r2SCAN+rVV10 predicts that TiSi$_{2}$(010) [Cmcm] with a NdTe(100) [Fm$\bar{3}$m] overlayer has a shortest nearest-neighbor distance across the interface of 2.87 Å.
r2SCAN+rVV10 gives GeSb$_{2}$Te$_{4}$(0001) [R$\bar{3}$m] with an Al(111) [Fm$\bar{3}$m] overlayer a shortest nearest-neighbor distance across the interface of 2.86 Å and an interface dipole barrier of -0.265 eV.
r2SCAN+rVV10 predicts that BiInO$_{3}$(010) [Pna2$_{1}$] with a Cu(110) [Fm$\bar{3}$m] overlayer has a shortest nearest-neighbor distance across the interface of 1.94 Å and an interface dipole barrier of 0.186 eV.
r2SCAN+rVV10 predicts that BaGeO$_{3}$(001) [P2$_{1}$2$_{1}$2$_{1}$] with an YSi(111) [Cmcm] overlayer has a shortest nearest-neighbor distance across the interface of 2.24 Å and an interface dipole barrier of 2.00 eV.
r2SCAN+rVV10 predicts that Im-3m V(100) on I4/mmm Sr4P2O(001) has a shortest nearest-neighbor distance across the interface of 2.51 Å and an interface dipole barrier of 1.99 eV.
r2SCAN+rVV10 predicts that Zr$_{3}$GeO$_{8}$(103) [I$\bar{4}$2m] with a Pt$_{2}$Si(100) [I4/mmm] overlayer has a shortest nearest-neighbor distance across the interface of 1.68 Å and an interface dipole barrier of -0.190 eV.
r2SCAN+rVV10 predicts that AlP(100) [F$\bar{4}$3m] with a Bi$_{2}$TeO$_{6}$(010) [Cmce] overlayer has a shortest nearest-neighbor distance across the interface of 1.82 Å and an interface dipole barrier of -1.23 eV.
r2SCAN+rVV10 gives Bi$_{4}$Si$_{3}$O$_{12}$(110) [I$\bar{4}$3d] with an Al(100) [Fm$\bar{3}$m] overlayer, lattice match 2 a shortest nearest-neighbor distance across the interface of 1.72 Å and an interface dipole barrier of -0.272 eV.
r2SCAN+rVV10 predicts that BaCu$_{2}$Se$_{2}$(101) [Pnma] with a Cr(111) [Im$\bar{3}$m] overlayer has a shortest nearest-neighbor distance across the interface of 2.46 Å and an interface dipole barrier of -0.358 eV.
r2SCAN+rVV10 predicts that BaTe$_{2}$(101) [I4/mcm] with a Mg(10$\bar{1}$1) [P6$_{3}$/mmc] overlayer has a shortest nearest-neighbor distance across the interface of 2.74 Å and an interface dipole barrier of -0.244 eV.
r2SCAN+rVV10 gives Li$_{2}$S(111) [Fm$\bar{3}$m] with a TiAl(110) [P4/mmm] overlayer a shortest nearest-neighbor distance across the interface of 2.65 Å and an interface dipole barrier of 1.78 eV.
r2SCAN+rVV10 predicts that Ba$_{2}$ZrS$_{4}$(001) [I4/mmm] with a Nb$_{3}$Sn(100) [Pm$\bar{3}$n] overlayer has a shortest nearest-neighbor distance across the interface of 2.37 Å and an interface dipole barrier of 1.33 eV.
r2SCAN+rVV10 predicts that Fm-3m ScSe(100) on Pnma La2TiO5(100) has a shortest nearest-neighbor distance across the interface of 1.96 Å and an interface dipole barrier of 1.19 eV.
r2SCAN+rVV10 predicts that P-421c Pd4S(001) on F-43m BN(100) has a shortest nearest-neighbor distance across the interface of 2.04 Å and an interface dipole barrier of 0.727 eV.
r2SCAN+rVV10 gives LaFeO$_{3}$(100) [Pnma] with a PaIr$_{3}$(110) [Pm$\bar{3}$m] overlayer a shortest nearest-neighbor distance across the interface of 2.09 Å and an interface dipole barrier of -0.173 eV.
r2SCAN+rVV10 predicts that Ba$_{2}$TiO$_{4}$(10$\bar{1}$) [P2$_{1}$/c] with an Au(111) [Fm$\bar{3}$m] overlayer has a shortest nearest-neighbor distance across the interface of 2.14 Å and an interface dipole barrier of 1.83 eV.
r2SCAN+rVV10 predicts that InSe(0001) [P$\bar{6}$m2] with a Ca(111) [Fm$\bar{3}$m] overlayer has a shortest nearest-neighbor distance across the interface of 2.82 Å and an interface dipole barrier of -2.50 eV.
r2SCAN+rVV10 predicts that ZnAl$_{2}$O$_{4}$(110) [Fd$\bar{3}$m] with an Ag(110) [Fm$\bar{3}$m] overlayer has a shortest nearest-neighbor distance across the interface of 2.27 Å and an interface dipole barrier of -0.312 eV.
r2SCAN+rVV10 gives Sr$_{2}$NI(11$\bar{2}$0) [R$\bar{3}$m] with an Ag$_{3}$Sn(100) [Pmmn] overlayer a shortest nearest-neighbor distance across the interface of 2.09 Å and an interface dipole barrier of 2.08 eV.
r2SCAN+rVV10 gives WSe$_{2}$(0001) [P6$_{3}$/mmc] with a TaB$_{2}$(10$\bar{1}$1) [P6/mmm] overlayer a shortest nearest-neighbor distance across the interface of 2.87 Å and an interface dipole barrier of 0.327 eV.
r2SCAN+rVV10 gives BaSiO$_{3}$(001) [P2$_{1}$2$_{1}$2$_{1}$] with a ScAs(100) [Fm$\bar{3}$m] overlayer a shortest nearest-neighbor distance across the interface of 2.16 Å and an interface dipole barrier of 2.71 eV.
r2SCAN+rVV10 gives NiSi$_{3}$P$_{4}$(100) [I$\bar{4}$2m] with a TaSe$_{3}$(001) [P2$_{1}$/m] overlayer a shortest nearest-neighbor distance across the interface of 2.33 Å and an interface dipole barrier of 0.529 eV.
r2SCAN+rVV10 predicts that P63mc GaN(11-20) on R-3c LaAlO3(01-12) has a shortest nearest-neighbor distance across the interface of 1.88 Å.
r2SCAN+rVV10 predicts that Fm-3m Cu(100) on I-42m Zr3GeO8(001) has a shortest nearest-neighbor distance across the interface of 2.02 Å and an interface dipole barrier of 0.316 eV.